First-principles data

[r2SCAN] Al at the Σ3 (112)[1-10] symmetric tilt grain boundary in fcc Rh, one solute atom per 0.71 nm² (remark: not checked against measurements): free surface segregation energy E_seg (bulk Rh substitutional reference, most stable site on either fracture surface, exothermic negative) = -0.37 eV
[rev-vdW-DF2//r2SCAN+rVV10] Si(100)-(2×1), with one H on each dimer atom, reaction HfCpCl3 → Hf(C5H5)Cl2* + Cl* (opening one of the surface's Si-Si bonds; HfCpCl3 = trichloro(cyclopentadienyl)hafnium), 1.18 nm² cell (remark: not checked against measurements): energy of the adsorbed products relative to the separated reactants = 0.49 eV
[B2GP-PLYP-D3(BJ)//ωB97X-D3(BJ)] the gas-phase dissociative ionization e⁻ + InPhCl2 → InCl2⁺ + Ph + 2 e⁻ (remark: not checked against measurements): thermodynamic threshold energy at 0 K = 11.31 eV
[r2SCAN+rVV10] clean W(110), reaction Hf(NMe2)4 → Hf(NMe2)3* + NMe2* (Hf(NMe2)4 = tetrakis(dimethylamido)hafnium) at a full inhibitor layer of methoxytrimethylsilane (bound by SiMe3(OMe) → SiC4H11O* + ½ H2; 2.7 per nm²), 1.48 nm² supercell (remark: the inhibitors move aside, over an unknown barrier): net Bader charge of the reacting W atom at the TS = 0.32 e, net Bader charge of the reacting Hf atom at the TS = 2.40 e, net Bader charge of the reacting N atom at the TS = -1.18 e